Simulation summary

We ran transition-state theory with Eckart tunneling on ωB97M-V//ωB97X-D3(BJ) on the vapor-phase conversion of IrCl3 into IrH(CH3)Cl3 via CH4 oxidative addition (remark: this method missed its lab check on rates; part of the path wasn't followed, so the barrier may be higher; needs a change of spin, so may be far slower; may be far slower at low pressure; strong spin-orbit coupling is left out) and found that its log10 of the high-pressure-limit rate constant (cm³ molecule⁻¹ s⁻¹) for the triplet pathway at 100 °C is -18.2, its log10 of the high-pressure-limit rate constant (cm³ molecule⁻¹ s⁻¹) for the triplet pathway at 200 °C is -17.0, its log10 of the high-pressure-limit rate constant (cm³ molecule⁻¹ s⁻¹) for the triplet pathway at 300 °C is -16.2 and its log10 of the high-pressure-limit rate constant (cm³ molecule⁻¹ s⁻¹) for the triplet pathway at 400 °C is -15.6. When AlH(C2H5)2 + H2 → AlH2(C2H5) + C2H6 (gas-phase protonolysis) is calculated with transition-state theory with Eckart tunneling on r2SCAN-D4//ωB97X-D3(BJ) (remark: the same calculation in ωB97M-V missed its lab check on rates), the log10 of the high-pressure-limit rate constant (cm³ molecule⁻¹ s⁻¹) at 100 °C is -23.7, the log10 of the high-pressure-limit rate constant (cm³ molecule⁻¹ s⁻¹) at 200 °C is -21.4, the log10 of the high-pressure-limit rate constant (cm³ molecule⁻¹ s⁻¹) at 300 °C is -19.8 and the log10 of the high-pressure-limit rate constant (cm³ molecule⁻¹ s⁻¹) at 400 °C is -18.7. When the gas-phase abstraction MoH2(EtCp)2 + CH3 → MoH2(cyclo[C(CHCH3)CHCHCHCH])(EtCp) + CH4 is calculated with transition-state theory with Eckart tunneling on PW6B95-D3(BJ)//ωB97X-D3(BJ) (remark: not checked against measurements), the log10 of the high-pressure-limit rate constant (cm³ molecule⁻¹ s⁻¹) at 100 °C is -16.6, the log10 of the high-pressure-limit rate constant (cm³ molecule⁻¹ s⁻¹) at 200 °C is -16.1, the log10 of the high-pressure-limit rate constant (cm³ molecule⁻¹ s⁻¹) at 300 °C is -15.6 and the log10 of the high-pressure-limit rate constant (cm³ molecule⁻¹ s⁻¹) at 400 °C is -15.2. We ran transition-state theory with Eckart tunneling on ωB97M-V//ωB97X-D3(BJ) on the homogeneous gas reaction GeCl2 + SiCl3 → GeCl + SiCl4 (abstraction route) (remark: overstated, as the saddle lies below the reactants) and found that its log10 of the high-pressure-limit rate constant (cm³ molecule⁻¹ s⁻¹) at 100 °C is -11.5, its log10 of the high-pressure-limit rate constant (cm³ molecule⁻¹ s⁻¹) at 200 °C is -12.2, its log10 of the high-pressure-limit rate constant (cm³ molecule⁻¹ s⁻¹) at 300 °C is -12.7 and its log10 of the high-pressure-limit rate constant (cm³ molecule⁻¹ s⁻¹) at 400 °C is -13.0. We ran transition-state theory with Eckart tunneling on PW6B95-D3(BJ)//ωB97X-D3(BJ) on the gas-phase abstraction Rh(EtCp)(cod) + CH3 → Rh(cyclo[CH2CH2CHCHCH2CHCHCH])(EtCp) + CH4 (cod: 1,5-cyclooctadiene) (remark: not checked against measurements) and found that its log10 of the high-pressure-limit rate constant (cm³ molecule⁻¹ s⁻¹) at 100 °C is -16.0, its log10 of the high-pressure-limit rate constant (cm³ molecule⁻¹ s⁻¹) at 200 °C is -15.5, its log10 of the high-pressure-limit rate constant (cm³ molecule⁻¹ s⁻¹) at 300 °C is -15.1 and its log10 of the high-pressure-limit rate constant (cm³ molecule⁻¹ s⁻¹) at 400 °C is -14.8. We ran transition-state theory with Eckart tunneling on PW6B95-D3(BJ)//ωB97X-D3(BJ) on the gas-phase reaction CoCp2 + SiCl(OSiH3)3 → CoCpCl + Si(OSiH3)3(cyclo[CHCHCHCHCH]) (second reactant: a molecular model of a chloride; surface modeled: silica) (remark: not checked against measurements; needs a change of spin, so may be far slower; another path, which needs no crossing of spins, may set the rate) and found that its base-10 logarithm of the bimolecular rate constant in cm³/(molecule·s) at 100 °C for the quartet pathway in the high-pressure limit is -34.3, its base-10 logarithm of the bimolecular rate constant in cm³/(molecule·s) at 200 °C for the quartet pathway in the high-pressure limit is -30.4, its base-10 logarithm of the bimolecular rate constant in cm³/(molecule·s) at 300 °C for the quartet pathway in the high-pressure limit is -27.9 and its base-10 logarithm of the bimolecular rate constant in cm³/(molecule·s) at 400 °C for the quartet pathway in the high-pressure limit is -26.0. When O + Al(CH3)2Cl → OH + Al(CH2)(CH3)Cl (abstraction, gas phase) is calculated with transition-state theory with Eckart tunneling on r2SCAN-D4//ωB97X-D3(BJ) (remark: in ωB97M-V at 300 °C it's limited by collisions, so only an upper bound; overstated, as the saddle lies below the reactants; the pair may be trapped as a complex), the log10 of the high-pressure-limit rate constant (cm³ molecule⁻¹ s⁻¹) at 100 °C is -9.2, the log10 of the high-pressure-limit rate constant (cm³ molecule⁻¹ s⁻¹) at 200 °C is -9.2, the log10 of the high-pressure-limit rate constant (cm³ molecule⁻¹ s⁻¹) at 300 °C is -9.1 and the log10 of the high-pressure-limit rate constant (cm³ molecule⁻¹ s⁻¹) at 400 °C is -9.1. When the gas-phase protolysis MnCp2 + HCOOH → Mn(HCOO)Cp + CpH is calculated with transition-state theory with Eckart tunneling on ωB97M-V//ωB97X-D3(BJ) (remark: this method missed its lab check on rates; a ground state's spin is unsure), the log10 of the high-pressure-limit rate constant (cm³ molecule⁻¹ s⁻¹) at 100 °C is -14.6, the log10 of the high-pressure-limit rate constant (cm³ molecule⁻¹ s⁻¹) at 200 °C is -14.6, the log10 of the high-pressure-limit rate constant (cm³ molecule⁻¹ s⁻¹) at 300 °C is -14.5 and the log10 of the high-pressure-limit rate constant (cm³ molecule⁻¹ s⁻¹) at 400 °C is -14.5. We ran transition-state theory with Eckart tunneling on PW6B95-D3(BJ)//ωB97X-D3(BJ) on the vapor-phase conversion of Pt(CH3)2(CO) into Pt(C2H5)(CH3)2I(CO) via CH3CH2I oxidative addition (remark: the same calculation in ωB97M-V missed its lab check on rates; may be far slower at low pressure; backside and radical paths weren't searched) and found that its log10 of the high-pressure-limit rate constant (cm³ molecule⁻¹ s⁻¹) at 100 °C is -20.6, its log10 of the high-pressure-limit rate constant (cm³ molecule⁻¹ s⁻¹) at 200 °C is -19.5, its log10 of the high-pressure-limit rate constant (cm³ molecule⁻¹ s⁻¹) at 300 °C is -18.8 and its log10 of the high-pressure-limit rate constant (cm³ molecule⁻¹ s⁻¹) at 400 °C is -18.2. We ran transition-state theory with Eckart tunneling on CCSD(T)//ωB97X-D3(BJ) on SiCl2I2 + HI → SiClI3 + HCl (gas-phase protonolysis) (remark: the same calculation in ωB97M-V missed its lab check on rates; its basis overbinds saddles with such heavy atoms, so the barrier is probably too low) and found that its log10 of the high-pressure-limit rate constant (cm³ molecule⁻¹ s⁻¹) at 100 °C is -38.7, its log10 of the high-pressure-limit rate constant (cm³ molecule⁻¹ s⁻¹) at 200 °C is -33.5, its log10 of the high-pressure-limit rate constant (cm³ molecule⁻¹ s⁻¹) at 300 °C is -30.0 and its log10 of the high-pressure-limit rate constant (cm³ molecule⁻¹ s⁻¹) at 400 °C is -27.5. We ran transition-state theory with Eckart tunneling on PBE0-D3(BJ)//ωB97X-D3(BJ) on the gas-phase silylation of the 1,5-cyclooctadiene complex Pt(CH3)2(cod) with SiH2Cl2 to Pt(SiHCl2)(CH3)(cod) + CH4 (cod: 1,5-cyclooctadiene) (remark: not checked against measurements) and found that its log10 of the high-pressure-limit rate constant (cm³ molecule⁻¹ s⁻¹) at 100 °C is -21.7, its log10 of the high-pressure-limit rate constant (cm³ molecule⁻¹ s⁻¹) at 200 °C is -20.5, its log10 of the high-pressure-limit rate constant (cm³ molecule⁻¹ s⁻¹) at 300 °C is -19.7 and its log10 of the high-pressure-limit rate constant (cm³ molecule⁻¹ s⁻¹) at 400 °C is -19.1. We ran transition-state theory with Eckart tunneling on r2SCAN-D4//ωB97X-D3(BJ) on the exchange reaction Mo(CH3)Cl4(g) + Al(CH3)3(g) → Mo(CH3)2Cl3(g) + Al(CH3)2Cl(g) (remark: not checked against measurements; in ωB97M-V at 300 °C it's limited by collisions, so only an upper bound; overstated, as the saddle lies below the reactants) and found that its log10 of the high-pressure-limit rate constant (cm³ molecule⁻¹ s⁻¹) at 100 °C is -9.5, its log10 of the high-pressure-limit rate constant (cm³ molecule⁻¹ s⁻¹) at 200 °C is -9.7, its log10 of the high-pressure-limit rate constant (cm³ molecule⁻¹ s⁻¹) at 300 °C is -10.5 and its log10 of the high-pressure-limit rate constant (cm³ molecule⁻¹ s⁻¹) at 400 °C is -11.1. We ran transition-state theory with Eckart tunneling on r2SCAN-D4//ωB97X-D3(BJ) on the gas-phase ligand exchange Ti(CH3)2Cp2 + AlH3 → TiH(CH3)2Cp + AlH2Cp (remark: not checked against measurements) and found that its log10 of the high-pressure-limit rate constant (cm³ molecule⁻¹ s⁻¹) at 100 °C is -19.5, its log10 of the high-pressure-limit rate constant (cm³ molecule⁻¹ s⁻¹) at 200 °C is -18.3, its log10 of the high-pressure-limit rate constant (cm³ molecule⁻¹ s⁻¹) at 300 °C is -17.5 and its log10 of the high-pressure-limit rate constant (cm³ molecule⁻¹ s⁻¹) at 400 °C is -16.9. When the vapor-phase conversion of Ru(CO)3 and N2O to RuO(CO)3 and N2 via oxygen transfer is calculated with transition-state theory with Eckart tunneling on PBE0-D3(BJ)//ωB97X-D3(BJ) (remark: the same calculation in ωB97M-V missed its lab check on rates; spin-contaminated; overstated, as the saddle lies below the reactants; a far lower saddle may exist), the log10 of the high-pressure-limit rate constant (cm³ molecule⁻¹ s⁻¹) at 100 °C is -16.5, the log10 of the high-pressure-limit rate constant (cm³ molecule⁻¹ s⁻¹) at 200 °C is -15.9, the log10 of the high-pressure-limit rate constant (cm³ molecule⁻¹ s⁻¹) at 300 °C is -15.5 and the log10 of the high-pressure-limit rate constant (cm³ molecule⁻¹ s⁻¹) at 400 °C is -15.2. We ran transition-state theory with Eckart tunneling on r2SCAN-D4//ωB97X-D3(BJ) on the exchange reaction ReF6(g) + SiH(CH3)3(g) → ReHF5(g) + SiF(CH3)3(g) (remark: not checked against measurements; part of the path wasn't followed, so the barrier may be higher; strong spin-orbit coupling is left out) and found that its log10 of the high-pressure-limit rate constant (cm³ molecule⁻¹ s⁻¹) at 100 °C is -19.8, its log10 of the high-pressure-limit rate constant (cm³ molecule⁻¹ s⁻¹) at 200 °C is -18.7, its log10 of the high-pressure-limit rate constant (cm³ molecule⁻¹ s⁻¹) at 300 °C is -18.0 and its log10 of the high-pressure-limit rate constant (cm³ molecule⁻¹ s⁻¹) at 400 °C is -17.5. When the homogeneous gas reaction Nb(CH3)3Cl2 + CH3 → Nb(CH2)(CH3)2Cl2 + CH4 (abstraction route) is calculated with transition-state theory with Eckart tunneling on r2SCAN-D4//ωB97X-D3(BJ) (remark: not checked against measurements), the log10 of the high-pressure-limit rate constant (cm³ molecule⁻¹ s⁻¹) at 100 °C is -14.6, the log10 of the high-pressure-limit rate constant (cm³ molecule⁻¹ s⁻¹) at 200 °C is -14.2, the log10 of the high-pressure-limit rate constant (cm³ molecule⁻¹ s⁻¹) at 300 °C is -13.9 and the log10 of the high-pressure-limit rate constant (cm³ molecule⁻¹ s⁻¹) at 400 °C is -13.7. We ran transition-state theory with Eckart tunneling on ωB97M-V//ωB97X-D3(BJ) on the reaction of Co(CH2CHCH2)(CO)3 with Si2Cl6 to form Co(SiCl3)(CO)3 and SiCl3CH2CHCH2 in the gas phase (remark: not checked against measurements; part of the path wasn't followed, so the barrier may be higher) and found that its log10 of the high-pressure-limit rate constant (cm³ molecule⁻¹ s⁻¹) at 100 °C is -38.1, its log10 of the high-pressure-limit rate constant (cm³ molecule⁻¹ s⁻¹) at 200 °C is -33.5, its log10 of the high-pressure-limit rate constant (cm³ molecule⁻¹ s⁻¹) at 300 °C is -30.4 and its log10 of the high-pressure-limit rate constant (cm³ molecule⁻¹ s⁻¹) at 400 °C is -28.2. When the gas-phase protolysis Si(CH3)4 + CH3OH → Si(CH3)3(OCH3) + CH4 is calculated with transition-state theory with Eckart tunneling on PBE0-D3(BJ)//ωB97X-D3(BJ) (remark: the same calculation in ωB97M-V missed its lab check on rates), the log10 of the high-pressure-limit rate constant (cm³ molecule⁻¹ s⁻¹) at 100 °C is -39.4, the log10 of the high-pressure-limit rate constant (cm³ molecule⁻¹ s⁻¹) at 200 °C is -34.0, the log10 of the high-pressure-limit rate constant (cm³ molecule⁻¹ s⁻¹) at 300 °C is -30.5 and the log10 of the high-pressure-limit rate constant (cm³ molecule⁻¹ s⁻¹) at 400 °C is -27.9. When the ligand-exchange reaction SiH2(CH2CH3)(N(CH3)2) + Zn(C2H5)2 → SiH(CH2CH3)2(N(CH3)2) + ZnH(C2H5) in the gas phase is calculated with transition-state theory with Eckart tunneling on PW6B95-D3(BJ)//ωB97X-D3(BJ) (remark: not checked against measurements), the log10 of the high-pressure-limit rate constant (cm³ molecule⁻¹ s⁻¹) at 100 °C is -27.7, the log10 of the high-pressure-limit rate constant (cm³ molecule⁻¹ s⁻¹) at 200 °C is -25.4, the log10 of the high-pressure-limit rate constant (cm³ molecule⁻¹ s⁻¹) at 300 °C is -23.9 and the log10 of the high-pressure-limit rate constant (cm³ molecule⁻¹ s⁻¹) at 400 °C is -22.8. When the gas-phase protolysis Pt(acac)2 + H2O2 → Pt(acac)(OOH) + Hacac (Hacac: acetylacetone (enol), acac: acetylacetonate) is calculated with transition-state theory with Eckart tunneling on r2SCAN-D4//ωB97X-D3(BJ) (remark: the same calculation in ωB97M-V missed its lab check on rates; in ωB97M-V at 300 °C it's limited by the products' separation, so only an upper bound; part of the path wasn't followed, so the barrier may be higher; a far lower saddle may exist; a second search found a slower path, over a saddle), the log10 of the high-pressure-limit rate constant (cm³ molecule⁻¹ s⁻¹) at 100 °C is -24.9, the log10 of the high-pressure-limit rate constant (cm³ molecule⁻¹ s⁻¹) at 200 °C is -21.1, the log10 of the high-pressure-limit rate constant (cm³ molecule⁻¹ s⁻¹) at 300 °C is -18.6 and the log10 of the high-pressure-limit rate constant (cm³ molecule⁻¹ s⁻¹) at 400 °C is -16.9. When O + SiHCl3 → OH + SiCl3 (abstraction, gas phase) is calculated with transition-state theory with Eckart tunneling on r2SCAN-D4//ωB97X-D3(BJ), the log10 of the high-pressure-limit rate constant (cm³ molecule⁻¹ s⁻¹) at 400 °C is -9.9. When the gas-phase ligand exchange NbI5 + Al(C2H5)3 → Nb(C2H5)I4 + Al(C2H5)2I is calculated with transition-state theory with Eckart tunneling on ωB97M-V//ωB97X-D3(BJ) (remark: not checked against measurements; one step's saddle wasn't found in DFT; overstated, as the saddle lies below the reactants), the log10 of the high-pressure-limit rate constant (cm³ molecule⁻¹ s⁻¹) at 100 °C is -13.0, the log10 of the high-pressure-limit rate constant (cm³ molecule⁻¹ s⁻¹) at 200 °C is -13.8, the log10 of the high-pressure-limit rate constant (cm³ molecule⁻¹ s⁻¹) at 300 °C is -14.2 and the log10 of the high-pressure-limit rate constant (cm³ molecule⁻¹ s⁻¹) at 400 °C is -14.5. We ran transition-state theory with Eckart tunneling on r2SCAN-D4//ωB97X-D3(BJ) on the gas-phase abstraction Ga(C2H5)3 + CF3 → Ga(C2H4)(C2H5)2 + CHF3 and found that its log10 of the high-pressure-limit rate constant (cm³ molecule⁻¹ s⁻¹) at 100 °C is -15.2, its log10 of the high-pressure-limit rate constant (cm³ molecule⁻¹ s⁻¹) at 200 °C is -15.1, its log10 of the high-pressure-limit rate constant (cm³ molecule⁻¹ s⁻¹) at 300 °C is -15.0 and its log10 of the high-pressure-limit rate constant (cm³ molecule⁻¹ s⁻¹) at 400 °C is -14.8. When ReF6 + CH3OH → Re(CH3O)F5 + HF (gas-phase protonolysis) is calculated with transition-state theory with Eckart tunneling on PW6B95-D3(BJ)//ωB97X-D3(BJ) (remark: the same calculation in ωB97M-V missed its lab check on rates; strong spin-orbit coupling is left out), the log10 of the high-pressure-limit rate constant (cm³ molecule⁻¹ s⁻¹) at 100 °C is -19.7, the log10 of the high-pressure-limit rate constant (cm³ molecule⁻¹ s⁻¹) at 200 °C is -18.6, the log10 of the high-pressure-limit rate constant (cm³ molecule⁻¹ s⁻¹) at 300 °C is -17.8 and the log10 of the high-pressure-limit rate constant (cm³ molecule⁻¹ s⁻¹) at 400 °C is -17.2. We ran transition-state theory with Eckart tunneling on PW6B95-D3(BJ)//ωB97X-D3(BJ) on the vapor-phase conversion of IrH(PF3)3 into IrH(C2H5)I(PF3)3 via CH3CH2I oxidative addition (remark: the same calculation in ωB97M-V missed its lab check on rates; may be far slower at low pressure; backside and radical paths weren't searched) and found that its log10 of the high-pressure-limit rate constant (cm³ molecule⁻¹ s⁻¹) at 100 °C is -25.3, its log10 of the high-pressure-limit rate constant (cm³ molecule⁻¹ s⁻¹) at 200 °C is -23.4, its log10 of the high-pressure-limit rate constant (cm³ molecule⁻¹ s⁻¹) at 300 °C is -22.2 and its log10 of the high-pressure-limit rate constant (cm³ molecule⁻¹ s⁻¹) at 400 °C is -21.3. We ran transition-state theory with Eckart tunneling on r2SCAN-D4//ωB97X-D3(BJ) on the vapor-phase conversion of RuCl2(CO)2 and N2O to RuOCl2(CO)2 and N2 via oxygen transfer (remark: the same calculation in ωB97M-V missed its lab check on rates; a far lower saddle may exist) and found that its log10 of the high-pressure-limit rate constant (cm³ molecule⁻¹ s⁻¹) at 100 °C is -23.9, its log10 of the high-pressure-limit rate constant (cm³ molecule⁻¹ s⁻¹) at 200 °C is -21.6, its log10 of the high-pressure-limit rate constant (cm³ molecule⁻¹ s⁻¹) at 300 °C is -20.1 and its log10 of the high-pressure-limit rate constant (cm³ molecule⁻¹ s⁻¹) at 400 °C is -18.9. When the homogeneous gas reaction Ga(C2H5)3 + NH2 → Ga(CH3CH)(C2H5)2 + NH3 (abstraction route) is calculated with transition-state theory with Eckart tunneling on PW6B95-D3(BJ)//ωB97X-D3(BJ) (remark: overstated, as the saddle lies below the reactants), the log10 of the high-pressure-limit rate constant (cm³ molecule⁻¹ s⁻¹) at 100 °C is -11.7, the log10 of the high-pressure-limit rate constant (cm³ molecule⁻¹ s⁻¹) at 200 °C is -12.0, the log10 of the high-pressure-limit rate constant (cm³ molecule⁻¹ s⁻¹) at 300 °C is -12.1 and the log10 of the high-pressure-limit rate constant (cm³ molecule⁻¹ s⁻¹) at 400 °C is -12.2. When the exchange reaction SiHBr3(g) + BH3(g) → SiH2Br2(g) + BH2Br(g) is calculated with transition-state theory with Eckart tunneling on PW6B95-D3(BJ)//ωB97X-D3(BJ) (remark: not checked against measurements), the log10 of the high-pressure-limit rate constant (cm³ molecule⁻¹ s⁻¹) at 100 °C is -18.5, the log10 of the high-pressure-limit rate constant (cm³ molecule⁻¹ s⁻¹) at 200 °C is -17.4, the log10 of the high-pressure-limit rate constant (cm³ molecule⁻¹ s⁻¹) at 300 °C is -16.7 and the log10 of the high-pressure-limit rate constant (cm³ molecule⁻¹ s⁻¹) at 400 °C is -16.1. We ran transition-state theory with Eckart tunneling on PW6B95-D3(BJ)//ωB97X-D3(BJ) on the exchange reaction Pt(CH2CHCH2)2(g) + AlH3(g) → PtH(CH2CHCH2)(g) + AlH2(CH2CHCH2)(g) (remark: not checked against measurements; in ωB97M-V at 300 °C it's limited by the products' separation, so only an upper bound; a lower saddle may exist; overstated, as the saddle lies below the reactants; the pair may be trapped as a complex) and found that its log10 of the high-pressure-limit rate constant (cm³ molecule⁻¹ s⁻¹) at 100 °C is -17.3, its log10 of the high-pressure-limit rate constant (cm³ molecule⁻¹ s⁻¹) at 200 °C is -15.0, its log10 of the high-pressure-limit rate constant (cm³ molecule⁻¹ s⁻¹) at 300 °C is -13.5 and its log10 of the high-pressure-limit rate constant (cm³ molecule⁻¹ s⁻¹) at 400 °C is -12.4. We ran transition-state theory with Eckart tunneling on PW6B95-D3(BJ)//ωB97X-D3(BJ) on the gas-phase protolysis MoCl3F + HF → MoCl2F2 + HCl (remark: the same calculation in ωB97M-V missed its lab check on rates) and found that its log10 of the high-pressure-limit rate constant (cm³ molecule⁻¹ s⁻¹) at 100 °C is -19.6, its log10 of the high-pressure-limit rate constant (cm³ molecule⁻¹ s⁻¹) at 200 °C is -18.2, its log10 of the high-pressure-limit rate constant (cm³ molecule⁻¹ s⁻¹) at 300 °C is -17.2 and its log10 of the high-pressure-limit rate constant (cm³ molecule⁻¹ s⁻¹) at 400 °C is -16.5. When the homogeneous gas reaction SiH(CH3)3 + NH2 → Si(CH3)3 + NH3 (abstraction route) is calculated with transition-state theory with Eckart tunneling on r2SCAN-D4//ωB97X-D3(BJ), the log10 of the high-pressure-limit rate constant (cm³ molecule⁻¹ s⁻¹) at 100 °C is -12.2, the log10 of the high-pressure-limit rate constant (cm³ molecule⁻¹ s⁻¹) at 200 °C is -12.1, the log10 of the high-pressure-limit rate constant (cm³ molecule⁻¹ s⁻¹) at 300 °C is -12.0 and the log10 of the high-pressure-limit rate constant (cm³ molecule⁻¹ s⁻¹) at 400 °C is -12.0. We ran transition-state theory with Eckart tunneling on ωB97M-V//ωB97X-D3(BJ) on GeCl4 + CH3CH(CH3)OH → GeCl3OCH(CH3)2 + HCl (gas-phase protonolysis) (remark: this method missed its lab check on rates) and found that its log10 of the high-pressure-limit rate constant (cm³ molecule⁻¹ s⁻¹) at 100 °C is -23.5, its log10 of the high-pressure-limit rate constant (cm³ molecule⁻¹ s⁻¹) at 200 °C is -21.7, its log10 of the high-pressure-limit rate constant (cm³ molecule⁻¹ s⁻¹) at 300 °C is -20.6 and its log10 of the high-pressure-limit rate constant (cm³ molecule⁻¹ s⁻¹) at 400 °C is -19.7.